Simulation summary

amorphous Ga-Zn mixed oxide with a molar Ga-to-Zn ratio of 5:1, Ga atom (bonded to 4 O at 1.79 to 1.87 Å), defect-free, melt-quenched sample 7 / LAK on r2SCAN geometries (remark: such values missed their lab check; a learned potential made the glass) / quadrupole coupling C_Q of ⁷¹Ga -16.6 MHz
non-crystalline Ga2O3, Ga atom (bonded to 4 O; 2.68 Å from the defect) at interstitial H (charge +1; as a hydroxyl; nearest metals Ga at 2.5 Å, Ga at 2.5 Å, Ga at 2.7 Å, Ga at 2.9 Å and Ga at 3.1 Å) / LAK on r2SCAN geometries (remark: such values missed their lab check; a learned potential made the glass) / quadrupole coupling C_Q of ⁷¹Ga -18.8 MHz
amorphous Ga-Zn oxide (Ga:Zn = 1:2), Ga atom (bonded to 4 O; 3.48 Å from the defect) at an O vacancy with one H 2.8 Å away (charge -1; as H on metal; the missing O was bonded to 3 Ga; the metals nearest to the vacant site are Ga at 1.5 Å, Ga at 1.6 Å, Ga at 2.5 Å, Zn at 3.3 Å and Zn at 3.7 Å) / LAK on r2SCAN geometries (remark: such values missed their lab check; a learned potential made the glass; metals trap two of the electrons, and in HSE06 such forms are almost never as stable as charge +1) / quadrupole coupling C_Q of ⁷¹Ga 11.0 MHz
amorphous In-Ga mixed oxide with a molar In-to-Ga ratio of 2:1, Ga atom (bonded to 4 O; 3.65 Å from the defect) at interstitial H (charge +1; as a hydroxyl; nearest metals In at 2.6 Å, Ga at 2.6 Å, In at 2.7 Å, In at 2.8 Å and In at 3.5 Å) / r²SCAN (remark: such values missed their lab check; a learned potential made the glass) / quadrupole coupling C_Q of ⁷¹Ga -16.9 MHz / field-gradient asymmetry η 0.82
amorphous Ga-Zn mixed oxide with a molar Ga-to-Zn ratio of 1:1, Ga atom (bonded to 4 O; 2.74 Å from the defect) at interstitial H (charge -1; as H on metal; nearest metals Zn at 1.7 Å, Ga at 1.8 Å, Zn at 2.6 Å, Ga at 2.7 Å and Zn at 2.7 Å) / r²SCAN (remark: such values missed their lab check; a learned potential made the glass; usually not the lowest form at this charge) / quadrupole coupling C_Q of ⁷¹Ga -15.5 MHz / field-gradient asymmetry η 0.85
amorphous Ga-Zn mixed oxide with a molar Ga-to-Zn ratio of 2:1, Ga atom (bonded to 4 O at 1.80 to 1.93 Å) (the lower in coupling of 2 such), defect-free, melt-quenched sample 5 / LAK on r2SCAN geometries (remark: such values missed their lab check; a learned potential made the glass) / quadrupole coupling C_Q of ⁷¹Ga -19.1 MHz
a-In–Ga–Zn–O with cation ratio In:Ga:Zn = 1:3:2, Ga atom (bonded to 4 O at 1.82 to 1.86 Å) (the 3rd highest in coupling of 3 such), defect-free, melt-quenched sample 8 / LAK on r2SCAN geometries (remark: such values missed their lab check; a learned potential made the glass) / quadrupole coupling C_Q of ⁷¹Ga -8.8 MHz
a-In–Ga–Zn–O with cation ratio In:Ga:Zn = 2:3:1, Ga atom (bonded to 4 O at 1.82 to 1.87 Å) (the lower in coupling of 2 such), defect-free, melt-quenched sample 5 / r2SCAN with semicore states (remark: such values missed their lab check; a learned potential made the glass) / quadrupole coupling C_Q of ⁷¹Ga -12.2 MHz
amorphous In-Ga oxide (In:Ga = 1:2), Ga atom (bonded to 5 O at 1.89 to 1.97 Å), defect-free, quenched sample 3 / r2SCAN with semicore states (remark: such values missed their lab check; a learned potential made the glass) / quadrupole coupling C_Q of ⁷¹Ga -10.1 MHz
amorphous Ga-Zn mixed oxide with a molar Ga-to-Zn ratio of 1:5, Ga atom (bonded to 4 O; 3.97 Å from the defect) at an O vacancy holding one H (charge +1; as H on metal; the missing O was bonded to 1 Ga and 3 Zn; nearest metals Ga at 1.8 Å, Zn at 2.0 Å, Zn at 2.5 Å, Zn at 2.7 Å and Ga at 3.2 Å) / r²SCAN (remark: such values missed their lab check; a learned potential made the glass) / quadrupole coupling C_Q of ⁷¹Ga -15.6 MHz / field-gradient asymmetry η 0.24
a-In–Ga–Zn–O with cation ratio In:Ga:Zn = 1:4:1, Ga atom (bonded to 4 O at 1.81 to 1.92 Å) (the lower in coupling of 2 such), defect-free, melt-quenched sample 3 / LAK on r2SCAN geometries (remark: such values missed their lab check; a learned potential made the glass) / quadrupole coupling C_Q of ⁷¹Ga -19.5 MHz
reduced-density amorphous InGaZnO4 (ρ = 5.24 g cm⁻³), Ga atom (bonded to 4 O; 3.53 Å from the defect) at an O vacancy with one H 2.4 Å away (charge -1; as H on metal; the missing O was bonded to 1 Ga and 2 Zn; the metals nearest to the vacant site are Zn at 1.5 Å, Ga at 1.6 Å, Zn at 1.6 Å, Zn at 3.5 Å and Ga at 3.6 Å) / HSE06 on r2SCAN geometries (remark: such values missed their lab check; a learned potential made the glass; metals trap two of the electrons, and in HSE06 such forms are almost never as stable as charge +1) / quadrupole coupling C_Q of ⁷¹Ga 15.7 MHz
amorphous In-Ga oxide (In:Ga = 1:5), Ga atom (bonded to 4 O; to 5 O without the defect; 2.27 Å from the defect) at an O vacancy (charge +2; the missing O was bonded to 4 Ga; nearest metals Ga at 2.1 Å, Ga at 2.3 Å, Ga at 2.4 Å, Ga at 2.7 Å and Ga at 3.1 Å) / r²SCAN (remark: such values missed their lab check; a learned potential made the glass; includes a lasting rearrangement of the glass) / quadrupole coupling C_Q of ⁷¹Ga -16.7 MHz / field-gradient asymmetry η 0.30
a-In–Ga–Zn–O with cation ratio In:Ga:Zn = 1:3:6, Ga atom (with a share of the trapped electrons; neighbours O at 1.90, 1.92 and 1.96 Å; nearest metal Zn at 2.43 Å; 3.41 Å from the defect) at interstitial H (charge -1; as a hydroxyl; nearest metals Ga at 2.5 Å, Zn at 2.5 Å, In at 3.0 Å, In at 3.0 Å and Ga at 3.0 Å) / LAK on r2SCAN geometries (remark: such values missed their lab check; a learned potential made the glass; it may ionize in a larger cell; metals trap two of the electrons, and in HSE06 such forms are almost never as stable as charge +1; the sign means little, as η is near 1) / quadrupole coupling C_Q of ⁷¹Ga 18.3 MHz / field-gradient asymmetry η 0.99
amorphous In-Ga mixed oxide with a molar In-to-Ga ratio of 1:1, Ga atom (bonded to 5 O; 3.17 Å from the defect) at an O vacancy (charge +2; the missing O was bonded to 1 In and 2 Ga; nearest metals Ga at 1.7 Å, Ga at 1.8 Å, In at 2.1 Å, Ga at 2.9 Å and Ga at 3.2 Å) / r²SCAN (remark: such values missed their lab check; a learned potential made the glass; includes a lasting rearrangement of the glass; the sign means little, as η is near 1) / quadrupole coupling C_Q of ⁷¹Ga -12.4 MHz / field-gradient asymmetry η 0.96
a-In–Ga–Zn–O with cation ratio In:Ga:Zn = 1:1:2, Ga atom (bonded to 4 O; 3.33 Å from the defect) at an O vacancy (charge 0; the missing O was bonded to 1 Ga and 2 Zn; nearest metals Zn at 1.6 Å, Ga at 1.6 Å, Zn at 2.1 Å, Zn at 3.3 Å and Ga at 3.3 Å) / LAK on r2SCAN geometries (remark: such values missed their lab check; a learned potential made the glass; includes a lasting rearrangement of the glass; the sign means little, as η is near 1) / quadrupole coupling C_Q of ⁷¹Ga 7.0 MHz
a-In–Ga–Zn–O with cation ratio In:Ga:Zn = 1:2:1, Ga atom (bonded to 4 O and 1 H; to 5 O without the defect; 1.98 Å from the defect) at an O vacancy with one H 2.4 Å away (charge -1; as H on metal; the missing O was bonded to 3 Ga; the metals nearest to the vacant site are Ga at 1.4 Å, Zn at 2.0 Å, Ga at 2.3 Å, Zn at 3.0 Å and Ga at 3.2 Å) / LAK on r2SCAN geometries (remark: such values missed their lab check; a learned potential made the glass; metals trap two of the electrons, and in HSE06 such forms are almost never as stable as charge +1) / quadrupole coupling C_Q of ⁷¹Ga -20.7 MHz
a-In–Ga–Zn–O with cation ratio In:Ga:Zn = 2:1:3, Ga atom (bonded to 4 O; 2.76 Å from the defect) at interstitial H (charge +1; as a hydroxyl; nearest metals Zn at 2.6 Å, Ga at 2.8 Å, In at 2.8 Å, In at 2.8 Å and Ga at 2.9 Å) / LAK on r2SCAN geometries (remark: such values missed their lab check; a learned potential made the glass; includes a lasting rearrangement of the glass) / quadrupole coupling C_Q of ⁷¹Ga -12.9 MHz
a-In–Ga–Zn–O with cation ratio In:Ga:Zn = 3:2:1, Ga atom (bonded to 4 O; 3.49 Å from the defect) at an O vacancy (charge +2; the missing O was bonded to 1 In and 2 Ga; nearest metals Ga at 1.9 Å, Ga at 2.1 Å, In at 2.1 Å, In at 3.3 Å and Ga at 3.5 Å) / LAK on r2SCAN geometries (remark: such values missed their lab check; a learned potential made the glass; includes a lasting rearrangement of the glass) / quadrupole coupling C_Q of ⁷¹Ga -29.6 MHz